DFT results

LAK on r²SCAN geometries predicts that an O atom (bonded to 1 In, 1 Ga and 1 Zn; 3.20 Å from the defect) at an O vacancy holding two H (charge +2; as one H on metal and a hydroxyl; the missing O was bonded to 1 In, 1 Ga and 1 Zn; nearest metals Zn at 1.9 Å, In at 2.1 Å, Ga at 2.7 Å, Zn at 3.4 Å and Zn at 3.4 Å) in low-density non-crystalline InGaZnO₄ (mass density 5.53 g/cm³) (remark: such values missed their lab check; a learned potential made the glass) has a quadrupole coupling C_Q of ¹⁷O of 5.31 MHz.